Computed values

compound; system; theory; remark; result
Si(111) with a full layer of H, one on each top Si atom; etch step Cl2(g) → Cl (on a further Si) + Cl (on its neighbour Si), with the surface's Si-Si and Si-Si and Si-H parted (the first reaction of Cl2 near the Si-Si back bond of (*Si)3SiH), simulation cell with a 1.15 nm² cross-section parallel to the surface; RPBE//r2SCAN+rVV10; not checked against measurements; "adsorption energy before reaction (negative if bound) 0.15 eV; reaction energy (from the separated reactants to the product) -0.40 eV"
α-cristobalite SiO2(101) surface with a single-silanol density of 4.9 nm⁻²; "reaction O-WF5* + GeH4 → O-WHF4* + GeH3F (ligand swap with a co-reactant; following O-H* + WF6 → O-WF5* + HF; the grafted W is bonded to one O of the surface), cell cross-section 1.63 nm² parallel to the surface"; RPBE//r2SCAN+rVV10; not checked against measurements; "adsorption energy before reaction (negative if bound) 0.19 eV; reaction energy (from the separated reactants to the separated products) 1.23 eV; reaction energy (from the separated reactants to the separated products, at the best site found) 1.62 eV; reaction energy (from the separated reactants to the adsorbed products, before desorption) 1.48 eV; desorption energy of the gaseous product -0.24 eV"